HSE06 predicts that a tetragonal SrNiGe₃(100) slab (I4mm, #107) (6.5 Å thin film) (remark: doubtful) has a mean density of states in a window of roughly ±0.2 eV centred on EF of 0.355 states/eV per atom. PBEsol predicts that the (101) surface of Sc3Cu2Al (P4/mmm) (9.2 Å film) has a mean density of states in a window of roughly ±0.2 eV centred on EF of 1.161 states/eV per atom. vdW-DF3-opt1 gives a rhombohedral Pd₂CuSn₄(101̄1) slab (R3̄m, #166) (11.0 Å thin film) (remark: doubtful) a mean density of states in a window of roughly ±0.2 eV centred on EF of 0.349 states/eV per atom. LDA predicts that a tetragonal Ag₈Ga(110) slab (I4/mmm, #139) (12.1 Å thin film) has a mean density of states in a window of roughly ±0.2 eV centred on EF of 0.308 states/eV per atom. LDA gives an orthorhombic NbW₆Mo₅(001) slab (Immm, #71) (6.7 Å thin film) a mean density of states in a window of roughly ±0.2 eV centred on EF of 0.979 states/eV per atom. MGGAC predicts that a hexagonal La₃RhIn₃Sn₂(101̄0) slab (P6̄2m, #189) (19.9 Å thin film) has a mean density of states in a window of roughly ±0.2 eV centred on EF of 0.453 states/eV per atom. HSE06 gives a film with its surfaces parallel to the (010) planes of PdZn₅ (thickness: approx. 12 Å) a mean density of states in a window of roughly ±0.2 eV centred on EF of 0.216 states/eV per atom. PBEsol gives a MnP-type NiGe(001) slab (8.6 Å thin film) a mean density of states in a window of roughly ±0.2 eV centred on EF of 0.492 states/eV per atom. HSE06 gives a tetragonal SrInP(100) slab (P4/nmm, #129) (10.7 Å thin film) a mean density of states in a window of roughly ±0.2 eV centred on EF of 0.220 states/eV per atom. r²SCAN predicts that a monoclinic ordered Hf₀.₅Ti₀.₅N(100) slab (C2/m, #12) (9.3 Å thin film) has a mean density of states in a window of roughly ±0.2 eV centred on EF of 0.394 states/eV per atom. rev-vdW-DF2 predicts that Ni2InSn2 (Pmmn) (remark: doubtful) has a mean density of states in a window of roughly ±0.2 eV centred on EF of 0.377 states/eV per atom. AM05 gives a rhombohedral Cu₃Si₂(0001) slab (R3̄m, #166) (9.8 Å thin film) a mean density of states in a window of roughly ±0.2 eV centred on EF of 0.426 states/eV per atom.